Computed values

Task: estimate the r2SCAN meta-GGA result for the Mn_Al-O_i pair in Al in Fm3̄m, No. 225 (108-site supercell, 3.41 Å apart, sharing 2 host neighbours, O beside 4 Al).
Answer: nearest O–Al separation 1.85 Å

Task: estimate the r2SCAN meta-GGA result for the Mo_Al-O_i pair in CuAl₂ in I4/mcm, No. 140 (θ phase structure, 96-site supercell, 3.88 Å apart, sharing no host neighbours, O beside 4 Al).
Answer: nearest O–Al separation 1.87 Å

Q: What does r2SCAN meta-GGA give for an interstitial O solute at the asymmetric Σ75 CSL boundary (3 4̄ 0)/(2 1̄1 10) (misorientation angle 52.2°) in CsCl-structure NiAl (site ranked 100 of 141 from the most stable by a learned potential, 0.81 solute atoms per nm²) (remark: may depend on the cell's size)?
A: The shortest O-Al contact is 1.77 Å and the O solute Voronoi volume is 8.6 Å³.

Task: estimate the r2SCAN meta-GGA result for interstitial O at the Σ7 (321)[-111] symmetric tilt grain boundary in CsCl-type RuAl (3.0 solute atoms per nm²).
Answer: shortest O-Al contact 1.81 Å, shortest O-Ru contact 2.16 Å, q_Bader(O solute) -1.49 e and expansion normal to the boundary relative to the clean boundary 0.22 Å

Q: What does r2SCAN meta-GGA give for O at a vacancy trap on the Al sublattice of TiAlN₂ in I4₁/amd, No. 141 (O next to 2 Al and 3 Ti and 1 N, host N displaced off the lattice sites)?
A: The nearest O–Al separation is 1.83 Å, the nearest O–Ti separation is 2.14 Å, the nearest O–N separation is 2.34 Å, the off-center displacement of O from the vacancy at the nearest ideal N site is 0.36 Å and the d(O–nearest vacant Al site) is 2.4 Å.

Q: What does r2SCAN meta-GGA give for O at a vacancy trap on the Al sublattice of TiAl in P4/mmm, No. 123 (O next to 1 Al and 4 Ti, one Ti atom moved from its own site to a site of Al) (remark: run without spin, though r2SCAN would give the crystal moments)?
A: The nearest O–Al separation is 1.91 Å, the nearest O–Ti separation is 2.04 Å, the distance from O to the nearest occupied ideal Al lattice site is 1.89 Å and the d(O–nearest vacant Ti site) is 1.9 Å.